Computed values

With SevenNet-l3i5+D3(BJ) (machine-learned potential), we obtain for InBN2 (P-4m2) (-1.5% uniaxial strain along [001]) a strain energy of 1.847 meV atom⁻¹ and a tension-positive uniaxial stress of -3.836 GPa.
With PBEsol, we obtain for AgAlS2 (P3m1) (-0.8% biaxial strain in the (11-20) plane) a strain energy of 1.309 meV atom⁻¹ and a mean in-plane normal stress in the tension-positive convention of -1.444 GPa.
Calculations on GaNbO4 (F-43m, No. 216) (uniaxial strain ∥ [110]: +1.5%, transverse dimensions constant) with PET-OMat-S (machine-learned potential) yield a strain energy of 2.030 meV atom⁻¹ and a tension-positive uniaxial stress of 1.662 GPa.
Calculations on Ca2SnO4 (Pbam, No. 55) ((001) plane strained biaxially by +3%, remaining dimensions unchanged) with rigid-ion Morse (force field) yield a strain energy of 20.33 meV atom⁻¹ and a mean in-plane normal stress in the tension-positive convention of 7.502 GPa.
With PBEsol, we obtain for Sn2GeSi5 (P-42m) (+4.5% uniaxial strain along [110], other dimensions held) a strain energy of 18.21 meV atom⁻¹ and a tension-positive uniaxial stress of 5.306 GPa.
With PBEsol, we obtain for SrAl4S7 (C2/c, No. 15) (uniaxial strain ε = +2% along [010]) a strain energy of 1.524 meV atom⁻¹ and a tension-positive uniaxial stress of 1.018 GPa.
With r2SCAN, we obtain for Cu2HgSnTe4 (I-42m, No. 121) (under biaxial strain of +1.5% in the (001) plane) a strain energy of 2.264 meV atom⁻¹ and a mean in-plane normal stress in the tension-positive convention of 0.789 GPa.
With GFN1-xTB (tight binding), we obtain for InAl2As3 (Imm2, No. 44) (under biaxial strain of -2.4% in the (001) plane) a strain energy of 5.467 meV atom⁻¹ and a mean in-plane normal stress in the tension-positive convention of -1.672 GPa.